We ran PBEsol on ZnRhTi2 (#225) (at the lattice parameters of Sc2RhZn) and found that its theoretical band gap is 0.00 eV. We ran PET-OMat-S (machine-learned potential) on Ge5C3 (#8) and found that its bulk modulus is 106 GPa. We ran PBEsol on CaMg3SnN4 (Cm) (remark: without LO-TO splitting) and found that its highest zone-center phonon is 695 cm⁻¹. We ran SCAN on Fe4HfSi3 (P4/mmm) (-2% biaxial strain in the (001) plane) (remark: doubtful: the average over energy may be far from the value at the Fermi level itself, and can even change the other way) and found that its density of states within about 0.2 eV of the Fermi level is 0.270 states/eV per atom. When ScZrRh2 (P4/mmm) is calculated with HISS+SOC, the volume is 17.1 Å³ per atom. We ran GW (G0W0@HSE06) on TaBa2RbO5 (#71) and found that its theoretical smallest direct gap is 5.182 eV. We ran MS-B86bl on Cu2Ba (#191) and found that its density of states within about 0.2 eV of the Fermi level is 0.421 states/eV per atom and its mean Fermi velocity is 5.564 10⁵ m/s. When Sn2CuCo (#164) is calculated with r2SCAN, the resistivity times mean free path, ρλ (in the basal plane) is 7.469 10⁻¹⁶ Ω m² and the resistivity times mean free path, ρλ (along c) is 18.39 10⁻¹⁶ Ω m².